Crystal & Space group & System & Theory & Remark & Result & measured \\
\hline
ScHf2Rh4Zn & No. 166 & substitutional cadmium on the zinc site, on 1 of 4 sublattice sites & PBEsol & - & ΔE_sub 0.46 eV & - \\
ZrMo2VS8 & No. 44 & substitutional scandium on the molybdenum site, on 1 of 4 sublattice sites & PBEsol & doubtful: it includes the strain energy of another functional's geometry & ΔE_sub 0.22 eV & - \\
NbMo3S7Se & No. 8 & neutral vacancy on the sulfur sublattice (site 2 of 7), 24-atom supercell, referenced to the pure elements & HSE06+D3(BJ) & doubtful: it includes the strain energy of another functional's geometry & E_form 3.95 eV & - \\
PtNiF2 (11-20) & No. 166 & film thickness 8.4 Å & optB86b-vdW & - & maximum local spin moment 1.648 Bohr magnetons & - \\
Ga4N2PAs & Cm & (010) surface, 8.8 Å film & HSE06 & - & calculated band-gap energy 1.00 eV & - \\
AlP3 & - & (10-11) slab, ≈10 Å thick, Al → Ga substitution at the outermost Al sites & PBEsol & - & IP 4.64 eV & - \\
AgCoF4 & No. 65 & - & r2SCAN+rVV10 & not the ground state & magnetization M 0.67 μB per atom & - \\
Zr2Ti3VC6 & P4/mmm & Nb substituting for Ti (site 2 of 2), 1 in 12 & PET-OMAD-S (machine-learned potential) & - & ΔE_sub -0.04 eV & - \\
Co2PtNi2Al5 & No. 123 & - & optB88-vdW & doubtful: it includes the strain energy of another functional's geometry & formation enthalpy -0.67 eV/atom & - \\
Al2GeSe (110) & No. 122 & film thickness 4.1 Å & r2SCAN & - & average nearest-neighbor distance ⟨dNN⟩ 2.410 Å; z_max − z_min of the slab's atomic positions 3.018 Å; minimum atomic pair distance r_min 2.401 Å & - \\
ordered MoIn0.5Ga0.5O4 & No. 44 & - & MACE-MPA-0 (machine-learned potential) & - & bulk modulus B0 188 GPa & - \\
Ba3Pd4Zn4 (100) & No. 217 & film thickness 7.9 Å & r2SCAN & - & vacuum work function 3.70 eV & - \\
low cristobalite (silica) & - & (101) surface plane, film thickness 4.1 Å & r2SCAN+D4 & - & γ_surf 0.69 J/m2 & SiO2 (amorphous): mean surface energy = 0.26 J/m² (296 K, total surface energy (enthalpy), heat of solution) \\
ordered AlP0.25As0.25Sb0.5 & No. 156 & - & LDA & - & calculated minimum direct band gap 0.280 eV & - \\
WZnAl2 & No. 119 & - & r2SCAN & - & N(E) within ~0.4 eV of EF 0.152 states/eV per atom & - \\
Be2H3BO5 & No. 1 & freestanding sheet, 3-layer slab & r2SCAN+D3(BJ) & doubtful & vacuum work function 2.59 eV & - \\
PbFe2P4O14 & No. 2 & neutral vacancy on the oxygen sublattice (site 5 of 7), 42 atoms/cell & r2SCAN+rVV10 & not the ground state & calculated maximum gap around the Fermi energy 0.961 eV; calculated energy separation between the highest filled and lowest empty states 0.961 eV & - \\
CrAu8 & No. 139 & - & PET-OMat-S (machine-learned potential) & without LO-TO splitting & top zone-centre optical mode 169 1/cm & - \\
TaRhCu2Ni2 & Imm2 & - & optB88-vdW & - & volume per atom 12.6 Å3/atom & - \\
Fe2CoSi & I4/mmm & - & r2SCAN & - & N(E) within ~0.4 eV of EF 0.760 states/eV per atom; spin polarisation of the electronic states near the Fermi level -56.32 %; maximum local spin moment 2.374 Bohr magnetons & - \\
SrIn6Ga2 & No. 123 & - & r2SCAN-L & - & N(E) within ~0.4 eV of EF 0.431 states/eV per atom & - \\
Al4Zr2C5 & R-3m & Mn substituting for Al (site 1 of 2), 1 in 12 & PBEsol & - & lattice parameter a 3.324 Å; lattice parameter c 40.59 Å; average distance from the dopant site to its 4 nearest neighbors 1.885 Å; relative change in volume per atom -1.016 % & - \\
La2InBi5 & Cmmm & Sn substituting for In, 1 in 4 & r2SCAN & - & ΔE_sub 0.12 eV & - \\
Ge3S2I2 & No. 12 & freestanding sheet, 1 layer thick & r2SCAN & - & electron affinity 4.04 eV & - \\
CaYAgAl & No. 216 & neutral vacancy on the yttrium sublattice, 32 atoms/cell & r2SCAN+SOC & - & N(E) within ~0.4 eV of EF 0.573 states/eV per atom & - \\
Cd2HgTe3 & - & (010) slab, ~14 Å thick ({110} of the parent cubic lattice), outermost Te replaced by S & TASK & - & electron affinity 3.93 eV & - \\
BeZn4S3Te2 & No. 160 & - & PBEsol & - & volume per atom 21.5 Å3/atom & - \\
MnNi3Ga & No. 15 & - & PET-OMat-S (machine-learned potential) & - & lowest ω_opt(Γ) (< 0 if imaginary) 99.79 1/cm & - \\
Ta2RuAl3 & P63/mmc & (10-10) surface, 8.8 Å film & r2SCAN+SOC & - & vacuum work function 4.09 eV & - \\
copper metasilicate & No. 51 & substitutional scandium on the copper site, x_Sc = 12.5% & r2SCAN+D3(BJ) & not the ground state & lattice parameter a 8.748 Å; b-axis lattice constant 2.843 Å; lattice parameter c 4.597 Å; average distance from the dopant site to its 4 nearest neighbors 1.997 Å; relative change in volume per atom 1.249 % & - \\
UAsS & P4/nmm & (100) surface, 7.6 Å film & HISS & - & maximum local spin moment 2.369 Bohr magnetons & - \\
Rh2Ga2Ge (10-10) & No. 164 & film thickness 7.2 Å & r2SCAN & - & γ_surf 1.47 J/m2 & - \\